SrAm2Ti2O7 (I4/mmm)
functional: r2SCAN+U
states at the Fermi level per eV per atom of its element (Sr 4d): 0.008
states at the Fermi level per eV per atom of its element (Am 6d): 0.009
states at the Fermi level per eV per atom of its element (Am 5f): 0.65
states at the Fermi level per eV per atom of its element (Ti 3d): 0.13
states at the Fermi level per eV per atom of its element (O 2p): 0.015

Ag5Zn2In2 (P-1)
functional: r2SCAN
states at the Fermi level per eV per atom of its element (Ag 4d): 0.036
states at the Fermi level per eV per atom of its element (Zn 3d): 0.004
states at the Fermi level per eV per atom of its element (In 5s): 0.12
states at the Fermi level per eV per atom of its element (In 5p): 0.32

SrCo2Si2 (Cmcm)
functional: r2SCAN
states at the Fermi level per eV per atom of its element (Sr 4d): 0.038
states at the Fermi level per eV per atom of its element (Co 3d): 0.13
states at the Fermi level per eV per atom of its element (Si 3p): 0.048

Sc5RhAu4 (P4/mmm)
functional: r2SCAN
states at the Fermi level per eV per atom of its element (Sc 3d): 0.68
states at the Fermi level per eV per atom of its element (Rh 4d): 0.51
states at the Fermi level per eV per atom of its element (Au 5d): 0.093

SrBiAs (Cmcm)
functional: r2SCAN+rVV10
states at the Fermi level per eV per atom of its element (Sr 4d): 0.24
states at the Fermi level per eV per atom of its element (Bi 6s): 0.037
states at the Fermi level per eV per atom of its element (Bi 6p): 0.53
states at the Fermi level per eV per atom of its element (As 4s): 0.030
states at the Fermi level per eV per atom of its element (As 4p): 0.37

Ag6TeS2 (C2/m)
functional: r2SCAN+rVV10
states at the Fermi level per eV per atom of its element (Ag 4d): 0.004
states at the Fermi level per eV per atom of its element (Te 5s): 0.003
states at the Fermi level per eV per atom of its element (Te 5p): 0.050
states at the Fermi level per eV per atom of its element (S 3p): 0.013

Cu3Au4Al2 (C2/m)
functional: r2SCAN
states at the Fermi level per eV per atom of its element (Cu 3d): 0.089
states at the Fermi level per eV per atom of its element (Au 5d): 0.080
states at the Fermi level per eV per atom of its element (Al 3p): 0.34

La3Si (Cmcm)
functional: r2SCAN
states at the Fermi level per eV per atom of its element (La 5d): 0.64
states at the Fermi level per eV per atom of its element (La 4f): 0.066
states at the Fermi level per eV per atom of its element (Si 3p): 0.16

La4Ir2Ag (R-3m)
functional: r2SCAN+rVV10
states at the Fermi level per eV per atom of its element (La 5d): 0.78
states at the Fermi level per eV per atom of its element (La 4f): 0.068
states at the Fermi level per eV per atom of its element (Ir 5d): 0.12
states at the Fermi level per eV per atom of its element (Ag 4d): 0.021

L12 LuAl3 (Pm-3m)
functional: r2SCAN
states at the Fermi level per eV per atom of its element (Lu 5d): 0.43
states at the Fermi level per eV per atom of its element (Lu 4f): 0.005
states at the Fermi level per eV per atom of its element (Al 3p): 0.17

Y3HfZr2N6 (C2/m)
functional: r2SCAN
states at the Fermi level per eV per atom of its element (Y 4d): 0.30
states at the Fermi level per eV per atom of its element (Hf 5d): 0.31
states at the Fermi level per eV per atom of its element (Zr 4d): 0.51
states at the Fermi level per eV per atom of its element (N 2p): 0.082

YFe3Al9 (C2/m)
functional: r2SCAN
states at the Fermi level per eV per atom of its element (Y 4d): 0.41
states at the Fermi level per eV per atom of its element (Fe 3d): 0.66
states at the Fermi level per eV per atom of its element (Al 3p): 0.14